Calculated properties

scandium cobalt silicide (ScCo5Si2) (space group P4/mmm, No. 123) by GGA-PBEsol => density 7.31 g/cm³, energy above competing phases 131 meV/atom, states at Fermi level 0.91 per eV per atom
RhSbTeO6 (space group P21) by r²SCAN+rVV10 => volume 12.0 Å³/atom
BeCrO3 (space group Pmn21) by r²SCAN => volume 8.4 Å³/atom
La2MgGeO6 (space group Fdd2, No. 43) by r²SCAN => magnetic moment 0.00 μB/atom
chromium iridium selenide (Cr2IrSe5) (space group C2/c, No. 15) by r²SCAN+rVV10 => largest atomic moment 2.74 μB, magnetisation 0.38 T, size of the spin polarisation at Fermi level 9 %, lead of parallel spins over the best other order 31 meV per magnetic atom
Fe6Pd intermetallic (space group P4/nmm, No. 129) by r²SCAN => largest atomic moment 3.13 μB, magnetisation 2.28 T, size of the spin polarisation at Fermi level 65 %, lead of parallel spins over the best other order 4 meV per magnetic atom
Au2Ga2SiO4 (space group P-4, No. 81) by r²SCAN => magnetic moment 0.00 μB/atom
titanium gold zinc antimonide (Ti2AuZnSb3) (space group Cm, No. 8) by r²SCAN+rVV10 => largest atomic moment 0.67 μB, magnetisation 0.00 T, size of the spin polarisation at Fermi level 0.00 %, lead of parallel spins over the best other order -36 meV per magnetic atom
TiO(OH) (space group Pnma, No. 62) by r²SCAN+U => density 3.61 g/cm³, energy above competing phases 69 meV/atom
copper tungsten oxide (CuWO3) (space group C2/m, No. 12), no spin by r²SCAN => formation energy -1.77 eV/atom
Tm5ZrMnCo9Si2 (space group R3m, No. 160), no spin by r²SCAN => density 10.22 g/cm³, states at Fermi level 0.721 per eV per atom
titanium silicide (Ti5Si) (space group R32, No. 155) by r²SCAN => density 4.58 g/cm³, energy above competing phases 53 meV/atom, cohesive energy 4.99 eV/atom, states at Fermi level 0.73 per eV per atom
InSbO4 (space group P2_12_12, No. 18), no spin by r²SCAN => density 6.92 g/cm³, cohesive energy 4.40 eV/atom [experiment: InSbO4 (tetragonal, P42/mnm): density 6.89 g/cm³ (calculated from lattice parameters)]
copper mercury oxide (CuHgO2) (space group C2/m, No. 12) by r²SCAN+U+rVV10 => shear modulus 18 GPa, Young's modulus 48 GPa
aluminum ruthenium oxide (Al2RuO5) (space group C2/c, No. 15) by r²SCAN+U => magnetic moment 0.00 μB/atom
Mn2Ir3Al2 intermetallic (space group I4/mmm, No. 139) by r²SCAN => largest atomic moment 3.78 μB, magnetisation 0.00 T, size of the spin polarisation at Fermi level 0.00 %, lead of parallel spins over the best other order -366 meV per magnetic atom
calcium yttrium cobalt carbide (Ca2Y3Co5C5) (space group P4_2, No. 77), double counting: fixed, bands: r2scan, kelvin: 600 by r²SCAN+DMFT at 600 K with a fixed double counting, paramagnetic => paramagnet's gap by DMFT 0.0 eV, paramagnet's largest lasting local moment along one axis by DMFT 0.65 μB, largest instantaneous local moment along one axis by DMFT 1.49 μB
K4BN2Cl (space group Fdd2) by r²SCAN => volume 26.6 Å³/atom
cesium lanthanum fluoride (Cs2LaF5) (space group Pnma, No. 62) by PBE0 => formation energy -3.56 eV/atom
calcium aluminum oxide (CaAlO2) (space group P2_1/c, No. 14) by r²SCAN => formation energy -2.91 eV/atom
CsSbO2 (space group C2/c, No. 15) by diffusion Monte Carlo on cohesion (with LDA's fixed nodes) => cohesive energy by diffusion Monte Carlo 3.88 eV per atom
iron nickel gallium germanide (FeNi3GaGe3) (space group Pm, No. 6) by GGA-PBEsol => bulk modulus 151 GPa
CoScZrO5 (space group Cc) by r²SCAN+U => magnetic moment 0.00 μB/atom
BaAl2O3(TeO3) (space group P-1, No. 2) by r²SCAN => volume 14.7 Å³/atom
Ag2TaSbO6 (space group R3, No. 146) by r²SCAN+rVV10 => magnetic moment 0.00 μB/atom
YMgRh2IrZn (space group Cmc2_1, No. 36) by r²SCAN => density 9.52 g/cm³, energy above competing phases 75 meV/atom, cohesive energy 4.79 eV/atom, states at Fermi level 0.69 per eV per atom
strontium vanadium oxide (SrV4O10) (space group P-1, No. 2) by r²SCAN+U (remark: the magnetic order is undecided) => magnetic moment 0.13 μB/atom
Sr12Co4MnGa6RhAs6O18 (space group C222, No. 21) by GGA-PBEsol => formation energy -1.96 eV/atom
Rb2PdCr2Se4 (space group Fmmm) by HSE => computed band gap 1.67 eV
magnesium vanadium selenide (MgV2Se3) (space group P-6m2, No. 187) by HSE => computed least direct gap 3.00 eV
FePdP (space group Pnma) by r²SCAN => largest atomic moment 1.52 μB, magnetisation 0.00 T, size of the spin polarisation at Fermi level 0.00 %, lead of parallel spins over the best other order -19 meV per magnetic atom
strontium lanthanum iron oxide (SrLa2Fe2O7) (space group I4mm, No. 107) by r²SCAN+U => volume 13.0 Å³/atom